{"formula": "TaNi(111) surface", "sg": "Cmcm, No. 63", "case": "ISPIN = 1", "xc": "r²SCAN", "surface energy σ [J/m^2]": 2.4}
{"formula": "BiTe", "sg": "R-3m", "case": "(0001) surface", "xc": "r²SCAN", "surface energy σ [J/m^2]": 0.0}
{"formula": "Ba2SrMgTa2O9", "sg": "P3m1", "case": "(11-20) surface", "xc": "r²SCAN", "surface energy σ [J/m^2]": 1.3}
{"formula": "Y₂GaSn(20-1) surface", "sg": "P2₁/m, No. 11", "xc": "GGA-PBEsol", "surface energy σ [J/m^2]": 1.2}